{"formula": "MoOCl4/SiHCl3/H2 thermal ALD of MoSi2 (dosed in that order) on Si-terminated t-MoSi2(112) (t = tetragonal)", "case": "doses: 10 Pa for 2 s then 100 Pa for 10 s then 100 Pa for 10 s, with 5 s purges", "xc": "a mean-field microkinetic model on optB88-vdW//rev-vdW-DF2 (worse than guessing on published processes)", "remark": "this model missed its lab check; some by-products' volatility is assumed; saturation is unsure, as dense layers rebuild the surface; no growth of MoSi2, with solid SiO2 favoured; that may be false, as this functional puts deposition too far uphill; not yet steady", "net growth per cycle of molybdenum at a deposition temperature of 300 °C [atoms/nm²]": 0.00, "net growth per cycle of silicon at a deposition temperature of 300 °C [atoms/nm²]": -0.013}
{"formula": "Mo(110) surface under thermal ALD of Mo with Mo(CH2CHCHCH2)3, NH3 and H2 supplied in turn", "case": "doses: 10 Pa for 2 s then 100 Pa for 10 s then 100 Pa for 10 s, with 5 s purges", "xc": "a mean-field microkinetic model on RPBE//rev-vdW-DF2 (worse than guessing on published processes)", "remark": "this model missed its lab check; the precursor already loosens a ligand as it lands; the model has no sink for the precursor's carbon, so any that stays limits growth; no growth of Mo, with solid C favoured; that may be false, as this functional puts deposition too far uphill", "net growth per cycle of molybdenum at a deposition temperature of 200 °C [atoms/nm²]": 0.00, "net growth per cycle of molybdenum at a deposition temperature of 300 °C [atoms/nm²]": 0.00, "net growth per cycle of molybdenum at a deposition temperature of 400 °C [atoms/nm²]": 0.033}
{"formula": "thermal ALD of Mo3Si on Si-terminated Mo3Si(110) using MoCl4 and then SiH3Cl", "case": "doses: 10 Pa for 2 s then 100 Pa for 10 s, with 5 s purges", "xc": "a mean-field microkinetic model on rev-vdW-DF2 (worse than guessing on published processes)", "remark": "this model missed its lab check; some by-products' volatility is assumed; self-limited growth, off the film's composition; the amount may depend on the film's assumed reach", "net growth per cycle of molybdenum at a deposition temperature of 200 °C [atoms/nm²]": 17, "net growth per cycle of silicon at a deposition temperature of 200 °C [atoms/nm²]": 34, "net growth per cycle of molybdenum at a deposition temperature of 300 °C [atoms/nm²]": 25, "net growth per cycle of silicon at a deposition temperature of 300 °C [atoms/nm²]": 50, "net growth per cycle of molybdenum at a deposition temperature of 400 °C [atoms/nm²]": 25, "net growth per cycle of silicon at a deposition temperature of 400 °C [atoms/nm²]": 51}